compound, space group, system, functional, remark, result, measured
NbW2MoS5Te3, Pm, -1% biaxial strain in the (001) plane, DFT-LDA, -, DOS within ~0.4 eV of EF 0.386 states/eV per atom; energy difference ΔE with respect to the unstrained lattice 2.358 meV per atom; average in-plane stress (tensile positive) -1.988 GPa, -
HfVB2, Pmn2_1, +2.25% shear strain between [001] and [010], GGA-PBEsol, -, mean nearest-neighbor separation 2.068 Å; shortest V nearest-neighbour distance 2.226 Å; distance from vanadium to the furthest atom in its first coordination sphere 2.315 Å, -
mercury sulfide, P6_3mc, started as P63mc (form 1), WC, doubtful: it includes the strain energy of another functional's geometry, formation energy per atom -0.2 eV/atom, "HgS (α (cinnabar), P3121): formation enthalpy = -58.2 kJ/mol (298 K)"
ordered PtS0.5Se0.5, P-6m2, -, r2SCAN+rVV10, -, cell volume per atom 17 Å³ per atom, -